Calculated properties

| Formula | Case | Method | Remark | Coverage-averaged reaction energy, 0 → this coverage [eV] |
|---|---|---|---|---|
| α-quartz SiO2(0001) with 9.7 geminal silanols per nm², after replacing 9.7 OH per nm² by F | reaction OH(surface) + 1/2 F2(g) → F(surface) + 1/2 O2(g) + 1/2 H2(g), 1.44 nm² cell | rev-vdW-DF2//r²SCAN+rVV10 | not checked against measurements | -0.46 |